Ti4SnPN2 (P-6m2) was studied in DFT (PBEsol), where its mean atomic volume equals 12.9 Å^3/atom.
Within DFT-LDA, B2 ZrRh is found to have a calculated band gap E_g of 0.00 eV. When ZrRh (phase not stated) is measured, the band gap is 0 eV (a metal, no gap).
Within r2SCAN meta-GGA, the zinc thallium selenide ZnTl2Se4 (#111) (remark: without LO-TO splitting) is found to have a highest optical phonon frequency at Γ of 200 cm⁻¹.
thortveitite-type Sc2Si2O7 (+3% biaxial strain in the (100) plane, other dimensions held) was studied in r2SCAN+D3(BJ)-ATM, where its energy relative to the unstrained structure equals 23.38 meV per atom and its ⟨σ_∥⟩ (tension positive) equals 10.37 GPa.
the zinc platinum oxide Zn2PtO4 (#65) was studied in DFT (PBEsol), where its minimum optical phonon frequency ω_min at the Γ point (imaginary modes negative) equals 62.92 cm⁻¹.
the magnesium palladium oxide Mg2PdO4 (#65) was studied in WC, where its directionally averaged hole effective mass (harmonic mean) equals 1.923 m₀.
the indium bismuth tantalum oxide InBiTa2O8 (#2) was studied in SevenNet-0 (machine-learned potential), where its mean atomic volume equals 13.1 Å^3/atom.
Within HSE06 hybrid DFT, the hafnium zirconium tin selenide HfZrSnSe6 (#146) (remark: doubtful: it includes the strain energy of another functional's geometry) is found to have a formation energy from the elements of -1.10 eV atom⁻¹.
27R-SiC (R3m) (+3% uniaxial strain along [1-100]) was studied in GW (G0W0@r2SCAN), where its calculated band gap E_g equals 2.61 eV. When unstrained SiC (hexagonal, P63mc) is measured, the band gap is 3.26 eV.
Within PET-OMat-S+D3(BJ) (machine-learned potential), Te2As2S (#166) is found to have a C44 of 13.83 GPa and a ν_H of 0.275.
the barium vanadium oxide BaV2O6 (#55) was studied in PET-OMat-S+D3(BJ) (machine-learned potential) (remark: doubtful: it relaxed to a cell whose proportions differ from the given one's by over 8%), where its mean atomic volume equals 13.0 Å^3/atom.
Ruddlesden-Popper ZrBa2O4 (#139) (-4.5% biaxial strain in the (001) plane) was studied in r2SCAN meta-GGA (remark: without LO-TO splitting), where its highest optical phonon frequency at Γ equals 673 cm⁻¹.
the Sc-Rh-Pd compound ScRhPd2 (#123) was studied in DFT-LDA (remark: without LO-TO splitting), where its highest optical phonon frequency at Γ equals 241 cm⁻¹.
the rhenium molybdenum boride ReMoB2 (#38) (on the lattice of ReCrB2) was studied in HSE06 hybrid DFT, where its DOS near E_F (about ±0.2 eV) equals 0.305 states/eV per atom and its mean carrier speed at the Fermi energy equals 8.493 10⁵ m/s.
Within DFT-LDA, Ca2PBr (#166) is found to have a formation energy from the elements of -1.76 eV atom⁻¹.
Within r2SCAN meta-GGA, Ti3HfC2As2 (#156) is found to have a DOS near E_F (about ±0.2 eV) of 0.632 states/eV per atom.
the Mg-Al-In compound Mg2Al5In (#21) was studied in r2SCAN meta-GGA, where its DOS near E_F (about ±0.4 eV) equals 0.361 states/eV per atom, its highest Gamma-point phonon wavenumber of the calculated cell equals 303.2 cm⁻¹ and its mixing energy relative to MgIn3 and MgAl3 in the I4/mmm structure equals 43.52 meV per atom.
Within HSE06 hybrid DFT, the gold beryllium arsenide AuBeAs (#186) (remark: doubtful: it includes the strain energy of another functional's geometry) is found to have a formation energy from the elements of -0.06 eV atom⁻¹.
Within r2SCAN+D3(BJ), ScBr2Cl (#1) is found to have a D_calc of 3.449 g/cc, a mean distance to the closest neighbouring atom of 2.568 Å, a unit-cell edge length a of 6.521 Å, a b lattice parameter of 6.582 Å, a length of lattice vector c of 7.260 Å and an average distance d_avg from Br to the 2 nearest atoms of 2.642 Å.
Within PET-OMAD-S (machine-learned potential), the zinc mercury titanium oxide ZnHgTi2O6 (#146) is found to have a mean atomic volume of 11.1 Å^3/atom.
the Ba-Mg-In compound Ba2MgIn3 (#8) (+1.5% biaxial strain in the (001) plane) was studied in DFT (PBEsol), where its mean atomic volume equals 32.3 Å^3/atom.
Within PET-OMat-S (machine-learned potential), NbVAg8 (Cmmm) is found to have a Hill-averaged shear modulus G_H of 27.60 GPa, a Hill-averaged Young's modulus of 75.93 GPa, a ν_H of 0.375, a longitudinal sound velocity v_l (polycrystalline) of 3.794 km/s, a polycrystalline transverse sound velocity of 1.694 km/s and an elastic-constant Debye temperature T_D of 219.7 K.
elpasolite LuNaCs2F6 was studied in HSE06 hybrid DFT, where its calculated band gap E_g equals 9.03 eV.
the Nb-Al compound Nb2Al (#140) was studied in rev-vdW-DF2, where its DOS near E_F (about ±0.2 eV) equals 0.694 states/eV per atom.
Zn4SiGeO8 (#216) was studied in r2SCAN meta-GGA, where its directionally averaged hole effective mass (harmonic mean) equals 1.201 m₀.
Within PET-OMat-S (machine-learned potential), the Ti-Cu compound Ti3Cu (#71) is found to have a Hill-averaged shear modulus G_H of 25.55 GPa, a Hill-averaged Young's modulus of 70.94 GPa, a ν_H of 0.388, a longitudinal sound velocity v_l (polycrystalline) of 5.068 km/s, a polycrystalline transverse sound velocity of 2.166 km/s and an elastic-constant Debye temperature T_D of 290.5 K.
Within SevenNet-0 (machine-learned potential), TaNb3Co4Ge4 (P-43m) is found to have an incompressibility of 152 GPa.
Within r2SCAN+rVV10, gamma-GeTe (#62) (+1% biaxial strain in the (001) plane) is found to have a maximum first-shell Te–neighbour separation r_max of 3.276 Å and an ε_⊥ (normal to the (001) plane) of -0.365 %.
hexagonal MoTe2 was studied in rev-vdW-DF2, where its minimum optical phonon frequency ω_min at the Γ point (imaginary modes negative) equals 24.72 cm⁻¹.
Within HSE06 hybrid DFT, AlNO4 (#4) is found to have a mean atomic volume of 11.2 Å^3/atom.
L12 InAg3 (+1.12% shear strain between [001] and [110]) was studied in r2SCAN+SOC, where its DOS near E_F (about ±0.2 eV) equals 0.289 states/eV per atom, its mean carrier speed at the Fermi energy equals 12.59 10⁵ m/s, its energy relative to the unstrained structure equals 0.013 meV per atom and its shearing stress equals 0.166 GPa.
the magnesium mercury zinc oxide MgHgZn2O4 (#156) was studied in HSE06 hybrid DFT, where its calculated direct band gap equals 0.966 eV.